[DFT (LDA)] rhombohedral Bi2S3 [R-3m, no. 166], sheet, 3 layers: electron affinity = 5.6 eV